Simulation summary

crystal  space group  functional  result
Cs2Mo3O(PO4)(P2O7)2  P21/m  r2SCAN+U  hole eff. mass (b direction) 8.1 mₑ; hole effective mass at 4° from the c axis 24 mₑ
Y3AuZn8  R3m  r²SCAN  CIE 1976 lightness 82; a* 2; yellowness (b*) 3; chroma (C*ab) 3
VRuBi  P4/nmm  r2SCAN+rVV10  unscreened Drude plasma energy 3.44 eV; lowest principal unscreened plasma frequency 2.06 eV; energy of the lowest-lying plasmon 14.74 eV; solar-weighted absorptance of an optically thick sample 41 %; T_vis of a 10 nm film 15 %; bandwidth of hyperbolic dispersion 0.00 eV
Cu2PtCl6  R-3  r2SCAN+rVV10  hole eff. mass (ab plane) 6.0 mₑ; effective hole mass along the crystallographic c axis 21 mₑ